Simulation summary

TiV (P4/nmm, #129)
functional: DFT-r2SCAN
density of states within about 0.2 eV of the Fermi energy: 1.499 states/eV per atom
mean carrier speed at the Fermi energy: 2.904 10⁵ m/s

RuNi2Cu (R3m), (11-20) surface, 7.7 Å film
functional: r2SCAN+rVV10
density of states within about 0.2 eV of the Fermi energy: 0.899 states/eV per atom
spin polarization ratio near the Fermi energy: -28.13 %
largest atomic spin magnetic moment: 1.515 μ_B

Y4Ir2Pd (10-11) (R-3m, #166), 12.3 Å film
functional: DFT-PBEsol
density of states within about 0.2 eV of the Fermi energy: 0.697 states/eV per atom

ordered Ga0.6Al0.4P0.4Sb0.6 (R3m, #160)
functional: vdW-DF2
density of states within about 0.2 eV of the Fermi energy: 0.034 states/eV per atom

Au2SnSb (11-20) (R3m, #160), 8.3 Å film
functional: MS-B86bl
density of states within about 0.2 eV of the Fermi energy: 0.448 states/eV per atom

Pd7Cu5, (100) film, about 7 Å thick ({10-10} on the underlying hexagonal axes)
functional: MGGAC
density of states within about 0.2 eV of the Fermi energy: 1.228 states/eV per atom

ordered Ba0.5Ca0.5PtGa (P-3m1, #164)
functional: DFT-HSE06
density of states within about 0.2 eV of the Fermi energy: 0.439 states/eV per atom

RhCo (P-3m1)
functional: SOGGA
density of states within about 0.2 eV of the Fermi energy: 1.317 states/eV per atom
spin polarization ratio near the Fermi energy: -19.87 %
largest atomic spin magnetic moment: 1.710 μ_B

Ti5MnPt6 (001) (Immm, #71), 11.8 Å film
functional: DFT-r2SCAN
remark: doubtful
density of states within about 0.2 eV of the Fermi energy: 0.803 states/eV per atom
spin polarization ratio near the Fermi energy: -4.62 %
largest atomic spin magnetic moment: 4.050 μ_B

Zr2IrPtSi2 (Pmn21), (100) surface, 3.9 Å film
functional: DFT-r2SCAN
remark: doubtful: the average over energy may be far from the value at the Fermi level itself, and can even change the other way
density of states within about 0.2 eV of the Fermi energy: 0.784 states/eV per atom

VNiGe (Pnma), (001) surface, 3.5 Å film
functional: DFT-HSE06
density of states within about 0.2 eV of the Fermi energy: 0.365 states/eV per atom

Ga (Cmcm), (010) surface, 4.0 Å film
functional: DFT-HSE06
remark: doubtful
density of states within about 0.2 eV of the Fermi energy: 0.637 states/eV per atom